Formula  Case  Method  Remark  Energy relative to 0.875 perovskite CaTiO3 + 0.125 perovskite KTaO3 [meV per formula unit]
perovskite CaTiO3 with 1 K for Ca and 1 Ta for Ti in 8 formula units  one quasi-random cell, stress-free  HSE06 on r2SCAN+rVV10 geometries  not checked against measurements; the perovskite cell's tilts and polarity may come from its cation order  79.5